Task: estimate the LDA result for a bilayer of GaSe-type GaInSe2 (Se-In-Ga-Se from the bottom) on GaSe-type GaInSe2 (Se-Ga-In-Se from the bottom) in AbbA AbbA stacking (stacking listed bottom to top, anions in uppercase) (remark: not checked against measurements).
Answer: stacking energy relative to AbbA BccB 64.65 meV per unit cell and vertical distance between the nearest atomic planes of adjacent layers 3.687 Å

Task: estimate the r2SCAN+rVV10 result for a bilayer of GaSe-type GaInS2 (S-In-Ga-S from the bottom) on GaSe with its upper layer shifted 1/6 of the cell's long diagonal from AbbA AbbA stacking (sites lettered from the bottom, anions in capitals, strained to a common lattice, AbbA BccB is at 1/3) (remark: not checked against measurements).
Answer: stacking energy relative to AbbA BccB 41.65 meV per unit cell, vertical distance between the nearest atomic planes of adjacent layers 3.562 Å and potential step ΔV (upper minus lower vacuum) 335.6 mV

Task: estimate the rev-vdW-DF2 result for a bilayer of GaSe-type GaInS2 (S-Ga-In-S from the bottom) in AbbA AbbA stacking (stacking listed bottom to top, anions in uppercase) (remark: not checked against measurements).
Answer: stacking energy relative to AbbA BccB 74.21 meV per unit cell, vertical distance between the nearest atomic planes of adjacent layers 3.698 Å and potential step ΔV (upper minus lower vacuum) -611.5 mV

Q: What does r2SCAN+rVV10 give for a stack of two identically oriented GaSe monolayers with a lateral offset midway between those of AbbA BccB and AbbA CaaC (with +4% biaxial strain applied, stacking notation starts at the bottom, capitals mark anions) (remark: not checked against measurements)?
A: The stacking energy relative to AbbA BccB is 17.70 meV per unit cell and the vertical distance between the nearest atomic planes of adjacent layers is 3.357 Å.

Task: estimate the r2SCAN+rVV10 result for a bilayer of GaSe-type Ga2SSe (Se-Ga-Ga-S from the bottom) on GaSe-type Ga2SSe (S-Ga-Ga-Se from the bottom) with its upper layer shifted 5/12 of the cell's long diagonal from AbbA AbbA stacking (sites lettered from the bottom, anions in capitals, AbbA BccB is at 1/3) (remark: not checked against measurements).
Answer: stacking energy relative to AbbA BccB 6.87 meV per unit cell, vertical distance between the nearest atomic planes of adjacent layers 3.402 Å and potential step ΔV (upper minus lower vacuum) -10.7 mV

Q: What does HSE06-D3(BJ) on r2SCAN+rVV10 geometries give for a bilayer of GaSe-type In2SeTe (Se-In-In-Te from the bottom) in AbbA CaaC stacking (stacking listed bottom to top, anions in uppercase) (remark: not checked against measurements; sensitive to the layer spacing, which this method didn't relax)?
A: The stacking energy relative to AbbA BccB is 6.70 meV per unit cell.

Q: What does LDA give for a parallel bilayer of GaSe-type InS in AbbA AbbA stacking (sites lettered from the bottom, anions in capitals) (remark: not checked against measurements)?
A: The stacking energy relative to AbbA BccB is 76.27 meV per unit cell and the vertical distance between the nearest atomic planes of adjacent layers is 3.608 Å.

Task: estimate the r2SCAN+rVV10 result for a bilayer of GaSe-type In2SSe (Se-In-In-S from the bottom) on GaSe-type In2SSe (S-In-In-Se from the bottom) midway between AbbA BccB and AbbA CaaC stacking (stacking listed bottom to top, anions in uppercase) (remark: not checked against measurements).
Answer: stacking energy relative to AbbA BccB 16.67 meV per unit cell and vertical distance between the nearest atomic planes of adjacent layers 3.282 Å